Simulation summary

Formula  Space group  System  Theory  Remark  me* [m₀]
CoRh3P4S4  R3  -  DFT-PBEsol  -  0.60
InGa5Al2P2As6  Fmm2, no. 42  (001) plane strained biaxially by -4.5%, remaining dimensions unchanged  DFT-PBEsol  -  0.35
layered lithium chromite  R-3m, no. 166  uniaxial [0001] strain of +1.6%  PBEsol+U  not the ground state  1.38
Ag2ScAlO4  R-3m, no. 166  -  DFT (r2SCAN)  -  0.53